Calculations on the (110) surface plane of Ir₂Ti₃W₅ in P4/mmm, No. 123 with r2SCAN meta-GGA yield a workfunction of 4.65 eV.
Calculations on the (100) surface plane of CoSi₂Y in Cmcm, No. 63 (no spin) with r2SCAN meta-GGA yield a workfunction of 4.20 eV.
Calculations on the (210) surface of Co2Rh in Pnma with r2SCAN meta-GGA yield a workfunction of 4.91 eV.
Calculations on the (110) surface plane of FePd₆Tm in Fm3̄m, No. 225 with r2SCAN meta-GGA yield a workfunction of 4.21 eV.